Simulation summary

Crystal; Case; Theory; H–N bond length at the defect [angstrom]; Total spin moment m_spin [Bohr magnetons]
GaN; zinc dopant on a gallium site neighboring the hydrogen interstitial, trigonal C_3v center, charge q = 0; r2SCAN; 1.013; 0